DFT results

Formula; Symmetry; Theory; Result
rhombohedral ordered CdTe0.25S0.75; R3m, #160; r²SCAN+rVV10 shifted to the HSE06 gap; "refractive index at long wavelengths 2.49; electronic permittivity 6.18; refractive index at 589 nm 2.63; birefringence at long wavelengths 0.033; birefringence at 589 nm 0.106; onset of direct absorption at 1 per μm 0.70 eV"
C6H12BNO6; C2221; r²SCAN+rVV10 shifted to the HSE06 gap; "refractive index at long wavelengths 1.54; electronic permittivity 2.37; refractive index at 589 nm 1.55; birefringence at long wavelengths 0.083; birefringence at 589 nm 0.087; Abbe number 69"
triclinic LaFeO2(O2); P-1, #2; r²SCAN+U shifted to the HSE06 gap; "refractive index at long wavelengths 2.09; electronic permittivity 4.39; refractive index at 589 nm 2.17; birefringence at long wavelengths 0.216; birefringence at 589 nm 0.274; Abbe number 19"
monoclinic Li3SmY2Se6; C2/m, #12; r²SCAN shifted to the HSE06 gap; "refractive index at long wavelengths 2.46; electronic permittivity 6.05; refractive index at 589 nm 2.63; birefringence at long wavelengths 0.101; birefringence at 589 nm 0.136; onset of direct absorption at 1 per μm 3.45 eV"
monoclinic SrVN2; P2_1/c, #14; r²SCAN shifted to the HSE06 gap; "refractive index at long wavelengths 3.10; electronic permittivity 9.63; refractive index at 589 nm 2.85; birefringence at long wavelengths 0.794; birefringence at 589 nm 2.096; onset of direct absorption at 1 per μm 1.48 eV"
USeBr; P-1; r²SCAN+rVV10 shifted to the HSE06 gap; "refractive index at long wavelengths 2.49; electronic permittivity 6.18; refractive index at 589 nm 2.88; birefringence at long wavelengths 0.184; birefringence at 589 nm 0.346; onset of direct absorption at 1 per μm 1.80 eV"
tetragonal Fr4Ca3Cl10; I4/mmm, #139; r²SCAN+rVV10 shifted to the HSE06 gap; "refractive index at long wavelengths 1.67; electronic permittivity 2.79; refractive index at 589 nm 1.69; birefringence at long wavelengths 0.003; birefringence at 589 nm 0.003; Abbe number 48"
tetragonal cesium octafluororhenate(VII); P4/nmm, #129; r²SCAN shifted to the HSE06 gap; "refractive index at long wavelengths 1.66; electronic permittivity 2.74; refractive index at 589 nm 1.68; birefringence at long wavelengths 0.038; birefringence at 589 nm 0.037; Abbe number 32"
orthorhombic Li6NBr3; Ibca, #73; r²SCAN shifted to the HSE06 gap; "refractive index at long wavelengths 1.80; electronic permittivity 3.24; refractive index at 589 nm 1.86; birefringence at long wavelengths 0.017; birefringence at 589 nm 0.026; Abbe number 19"
triclinic C17H10ClF4N3; P-1, #2; r²SCAN+rVV10 shifted to the HSE06 gap; "refractive index at long wavelengths 1.76; electronic permittivity 3.09; refractive index at 589 nm 1.81; birefringence at long wavelengths 0.261; birefringence at 589 nm 0.304; Abbe number 20"
monoclinic Rb2Tl2PbBr6; C2/m, #12; r²SCAN shifted to the HSE06 gap+SOC; "refractive index at long wavelengths 1.99; electronic permittivity 3.95; refractive index at 589 nm 2.10; birefringence at long wavelengths 0.056; birefringence at 589 nm 0.093; Abbe number 11"
rhombohedral RbK2AsBr6; R3, #146; r²SCAN+rVV10 shifted to the HSE06 gap; "refractive index at long wavelengths 1.91; electronic permittivity 3.64; refractive index at 589 nm 2.00; birefringence at long wavelengths 0.006; birefringence at 589 nm 0.006; Abbe number 13"